DFT results

Cs3Rb [Fm-3m], +2% biaxial strain in the (111) plane, other dimensions held by PBE => computed band gap 0.0 eV
orthorhombic VTa2NbC4 [Pmm2, no. 25] by LDA => computed band gap 0.0 eV
orthorhombic CSi7 [Amm2, no. 38], +1% uniaxial strain along [010] by PBE => computed band gap 0.0 eV
orthorhombic AlTaS4 [Cmmm, no. 65] by PBEsol => computed band gap 0.0 eV
rhombohedral PbGeSTe [R3m, no. 160] by PBEsol => computed band gap 0.4 eV
orthorhombic MnCoNi6 [Pmm2, no. 25], +2% uniaxial strain along [010] by PBE => computed band gap 0.0 eV
InGaTe2 [P-6m2] by HSE06@PBE => computed band gap 0.7 eV
Ca3MgF8 [Cmmm], -3% biaxial strain in the (010) plane by HSE06@PBE => computed band gap 8.8 eV
CdZnS2 [P-4m2] by PBE => computed band gap 1.4 eV
TlI-type SnS, +2.4% uniaxial strain along [001] by HSE06@PBE => computed band gap 0.8 eV [measured: unstrained SnS (herzenbergite, Pnma): band gap 1.1 eV (indirect)]
trigonal TiPtSe2Te2 [P-3m1, no. 164], at 1 GPa by HSE06 => computed band gap 0.0 eV
cubic Sc3InN4 [P-43m, no. 215], -1% biaxial strain in the (111) plane by rev-vdW-DF2 => computed band gap 2.2 eV